Calculated properties

At the DFT (r2SCAN) level, LuScO2 (R-3m, rhombohedral) shows a modulus of rigidity (G) of 60 GPa and a Young's modulus of 157 GPa.